DFT results

When the band of the Hf-Cl stretch of Cl bonded to Hf (the higher in wavenumber of 2 such; one mode per cell) at the reacting site after the step Si-O-H* + HfCl4 → Si-O-HfCl3* + HCl (earlier: SiCl4 binds at O-H and loses Cl as HCl, then H2O replaces the grafted group's Cl with OH, releasing HCl (three times)) on α-cristobalite SiO2(101) with 4.9 single silanols per nm² (1.6 nm² cell) is calculated with r²SCAN+rVV10 (remark: such values missed their lab check in r2SCAN+rVV10; the product may have lower forms; less sure, as it couples to atoms that were held), the harmonic vibrational frequency is 376 cm⁻¹ and the harmonic freq. (deuterated, H → D) is 376 cm⁻¹.